Computed values

r2SCAN+U run on BaSrMnO₄ (I4mm), at 600 K finished: percentage ratio of third-order to harmonic forces under classical thermal sampling = 20, percentage share of four-phonon interactions in the scattering of heat-conducting phonons = 9, percentage of κ_lat carried by phonon coherences = 12
r2SCAN+U run on AgCrO₂F₂ (P2₁/m), at 300 K finished: percentage ratio of third-order to harmonic forces under classical thermal sampling = 20, percentage share of four-phonon interactions in the scattering of heat-conducting phonons = 16, percentage of κ_lat carried by phonon coherences = 23
DFT (r2SCAN) run on Y2O2(CO3) (Cmcm), at 300 K finished: percentage ratio of third-order to harmonic forces under classical thermal sampling = 13, percentage share of four-phonon interactions in the scattering of heat-conducting phonons = 13, percentage of κ_lat carried by phonon coherences = 11
DFT (r2SCAN) run on Zr₂NiRuBi₂ (I4̄2d), at 300 K finished: percentage ratio of third-order to harmonic forces under classical thermal sampling = 13, percentage share of four-phonon interactions in the scattering of heat-conducting phonons = 4, percentage of κ_lat carried by phonon coherences = 2
r2SCAN+rVV10 run on Ba₃SeS₂ (Immm), at 300 K finished: percentage ratio of third-order to harmonic forces under classical thermal sampling = 19, percentage share of four-phonon interactions in the scattering of heat-conducting phonons = 8, percentage of κ_lat carried by phonon coherences = 2
DFT (r2SCAN) run on Co4MnS8 (C2/m), at 600 K finished: percentage ratio of third-order to harmonic forces under classical thermal sampling = 23, percentage share of four-phonon interactions in the scattering of heat-conducting phonons = 8, percentage of κ_lat carried by phonon coherences = 7
DFT (r2SCAN) run on HfRuIrAl (F4̄3m), at 300 K finished: percentage ratio of third-order to harmonic forces under classical thermal sampling = 10, percentage share of four-phonon interactions in the scattering of heat-conducting phonons = 3, percentage of κ_lat carried by phonon coherences = 0.00
r2SCAN+rVV10 run on Sr₄P₂Se (Fd3̄m), at 600 K finished: percentage ratio of third-order to harmonic forces under classical thermal sampling = 29, percentage share of four-phonon interactions in the scattering of heat-conducting phonons = 10, percentage of κ_lat carried by phonon coherences = 13
DFT (r2SCAN) run on Cr₂ZrS₄ (C2/m), at 300 K finished: percentage ratio of third-order to harmonic forces under classical thermal sampling = 20, percentage share of four-phonon interactions in the scattering of heat-conducting phonons = 3, percentage of κ_lat carried by phonon coherences = 3
r2SCAN+rVV10 run on BaMg₂Sb₂ (I4/mmm), at 300 K finished: percentage ratio of third-order to harmonic forces under classical thermal sampling = 20, percentage share of four-phonon interactions in the scattering of heat-conducting phonons = 16, percentage of κ_lat carried by phonon coherences = 3
DFT (r2SCAN) run on KNaAl2O(AsO4)2 (Pnma), at 300 K finished: percentage ratio of third-order to harmonic forces under classical thermal sampling = 15, percentage share of four-phonon interactions in the scattering of heat-conducting phonons = 18, percentage of κ_lat carried by phonon coherences = 51
DFT (r2SCAN) run on Ru₂HfSi (Fm3̄m), at 600 K finished: percentage ratio of third-order to harmonic forces under classical thermal sampling = 14, percentage share of four-phonon interactions in the scattering of heat-conducting phonons = 9, percentage of κ_lat carried by phonon coherences = 2